We ran r2SCAN meta-GGA on CsRh₅S₈ (space group C2/m) and found that its mean Bader charge (Cs) is 0.83 e, its mean Bader charge (Rh) is 0.61 e and its mean Bader charge (S) is -0.48 e.
We ran r2SCAN meta-GGA on DyRh2B2C (space group I4/mmm) and found that its mean Bader charge (Dy) is 1.84 e, its mean Bader charge (Rh) is -0.49 e, its mean Bader charge (B) is 0.78 e and its mean Bader charge (C) is -2.41 e.
When KNp₃O₉ (space group P1) is calculated with r2SCAN+U, the mean Bader charge (K) is 0.91 e, the mean Bader charge (Np) is 2.86 e and the mean Bader charge (O) is -1.05 e.
We ran r2SCAN+rVV10 on Na₃BaSr₂Bi₃ (space group Amm2) and found that its mean Bader charge (Na) is 0.77 e, its mean Bader charge (Ba) is 1.22 e, its mean Bader charge (Sr) is 1.37 e and its mean Bader charge (Bi) is -2.09 e.
We ran r2SCAN meta-GGA on Pr₂Co₅B₂ (space group Cmcm) and found that its mean Bader charge (Pr) is 1.25 e, its mean Bader charge (Co) is -0.30 e and its mean Bader charge (B) is -0.51 e.
When Ba₄PdAg₃ (space group Pmm2) is calculated with r2SCAN meta-GGA, the mean Bader charge (Ba) is 1.12 e, the mean Bader charge (Pd) is -1.31 e and the mean Bader charge (Ag) is -1.06 e.
When CaNi2Sn3 (space group C2/m) is calculated with r2SCAN meta-GGA, the mean Bader charge (Ca) is 1.40 e, the mean Bader charge (Ni) is -0.56 e and the mean Bader charge (Sn) is -0.09 e.
When MgNiO₃ (space group Pnma) is calculated with r2SCAN+U, the mean Bader charge (Mg) is 1.77 e, the mean Bader charge (Ni) is 1.54 e and the mean Bader charge (O) is -1.10 e.
When FePd₆Ag₃ (space group P2₁/m) is calculated with r2SCAN meta-GGA, the mean Bader charge (Fe) is 0.85 e, the mean Bader charge (Pd) is -0.20 e and the mean Bader charge (Ag) is 0.12 e.
When Na4CeNp3Te8 (space group R-3m) is calculated with r2SCAN+rVV10, the mean Bader charge (Na) is 0.86 e, the mean Bader charge (Ce) is 1.70 e, the mean Bader charge (Np) is 1.67 e and the mean Bader charge (Te) is -1.27 e.
When Mg3ZnO4 (space group Pmmm) is calculated with r2SCAN meta-GGA, the mean Bader charge (Mg) is 1.75 e, the mean Bader charge (Zn) is 1.31 e and the mean Bader charge (O) is -1.64 e.
When NiPt₉Al₂ (space group P4/mmm) is calculated with r2SCAN meta-GGA, the mean Bader charge (Ni) is 0.56 e, the mean Bader charge (Pt) is -0.55 e and the mean Bader charge (Al) is 2.19 e.
When VFe₅Pt₆ (space group Cmmm) is calculated with r2SCAN meta-GGA, the mean Bader charge (V) is 1.28 e, the mean Bader charge (Fe) is 0.73 e and the mean Bader charge (Pt) is -0.82 e.
We ran r2SCAN+rVV10 on C6H6N2O4S (space group P21) and found that its mean Bader charge (C) is 0.01 e, its mean Bader charge (H) is 0.26 e, its mean Bader charge (O) is -0.94 e, its mean Bader charge (N) is -0.53 e and its mean Bader charge (S) is 3.24 e.
We ran r2SCAN+rVV10 on C₂₈H₂₈CdCl₂N₈ (space group P1̄) and found that its mean Bader charge (Cd) is 1.29 e, its mean Bader charge (C) is 0.29 e, its mean Bader charge (N) is -1.31 e, its mean Bader charge (H) is 0.09 e and its mean Bader charge (Cl) is -0.75 e.
When Ti₂RuIr (space group P4/mmm) is calculated with r2SCAN meta-GGA, the mean Bader charge (Ti) is 1.50 e, the mean Bader charge (Ru) is -1.19 e and the mean Bader charge (Ir) is -1.81 e.
We ran r2SCAN meta-GGA on Y₂Mg₃Ag₂ (space group C2/m) and found that its mean Bader charge (Y) is 1.52 e, its mean Bader charge (Mg) is 0.62 e and its mean Bader charge (Ag) is -2.45 e.
When ScTeSe (space group Cmcm) is calculated with r2SCAN+rVV10, the mean Bader charge (Sc) is 1.74 e, the mean Bader charge (Te) is -0.49 e and the mean Bader charge (Se) is -1.25 e.
We ran r2SCAN+U on VPO4 (space group Pnma) and found that its mean Bader charge (V) is 2.04 e, its mean Bader charge (P) is 3.88 e and its mean Bader charge (O) is -1.48 e.
We ran r2SCAN meta-GGA on Ba₂AgZn₄Al₃ (space group P4̄m2) and found that its mean Bader charge (Ba) is 1.20 e, its mean Bader charge (Ag) is -0.48 e, its mean Bader charge (Zn) is -0.70 e and its mean Bader charge (Al) is 0.30 e.
We ran r2SCAN+rVV10 on C₁₂H₁₀MnN₂O₆ (space group C2/c) and found that its mean Bader charge (N) is -1.35 e, its mean Bader charge (H) is 0.32 e, its mean Bader charge (Mn) is 1.59 e, its mean Bader charge (C) is 0.47 e and its mean Bader charge (O) is -1.28 e.
When Ca₃NpO₆ (space group R3̄) is calculated with r2SCAN+U, the mean Bader charge (Ca) is 1.59 e, the mean Bader charge (Np) is 2.78 e and the mean Bader charge (O) is -1.26 e.
We ran r2SCAN meta-GGA on La2YScP4 (space group P2/m) and found that its mean Bader charge (La) is 1.69 e, its mean Bader charge (Y) is 1.86 e, its mean Bader charge (Sc) is 1.75 e and its mean Bader charge (P) is -1.75 e.
We ran r2SCAN meta-GGA on CrPt₁₂Cu₃ (space group P4/mmm) and found that its mean Bader charge (Cr) is 1.22 e, its mean Bader charge (Pt) is -0.23 e and its mean Bader charge (Cu) is 0.50 e.
We ran r2SCAN meta-GGA on SrAu₄Ga₈Si (space group P4mm) and found that its mean Bader charge (Sr) is 1.42 e, its mean Bader charge (Au) is -1.18 e, its mean Bader charge (Ga) is 0.46 e and its mean Bader charge (Si) is -0.41 e.
When Zr₅Ni₂Sb (space group I4/mcm) is calculated with r2SCAN meta-GGA, the mean Bader charge (Zr) is 1.13 e, the mean Bader charge (Ni) is -1.86 e and the mean Bader charge (Sb) is -1.92 e.
When La10Bi8O27 (space group P1) is calculated with r2SCAN meta-GGA, the mean Bader charge (La) is 2.17 e, the mean Bader charge (Bi) is 1.73 e and the mean Bader charge (O) is -1.32 e.
We ran r2SCAN meta-GGA on Sr₂Ca₃Ge₄ (space group P2₁/c) and found that its mean Bader charge (Sr) is 1.34 e, its mean Bader charge (Ca) is 1.34 e and its mean Bader charge (Ge) is -1.67 e.
We ran r2SCAN+rVV10 on C₈H₃Br₂NO₂ (space group P1̄) and found that its mean Bader charge (C) is 0.37 e, its mean Bader charge (H) is 0.27 e, its mean Bader charge (O) is -1.21 e, its mean Bader charge (N) is -1.33 e and its mean Bader charge (Br) is -0.01 e.
When RbK₂HgF₆ (space group P2₁/c) is calculated with r2SCAN meta-GGA, the mean Bader charge (Rb) is 0.91 e, the mean Bader charge (K) is 0.90 e, the mean Bader charge (Hg) is 1.59 e and the mean Bader charge (F) is -0.72 e.
We ran r2SCAN meta-GGA on YRuRhSn (space group F4̄3m) and found that its mean Bader charge (Y) is 1.59 e, its mean Bader charge (Ru) is -0.88 e, its mean Bader charge (Rh) is -0.97 e and its mean Bader charge (Sn) is 0.26 e.
We ran r2SCAN meta-GGA on Ag₂ZnF₈ (space group P2₁/c) and found that its mean Bader charge (Ag) is 1.56 e, its mean Bader charge (Zn) is 1.58 e and its mean Bader charge (F) is -0.59 e.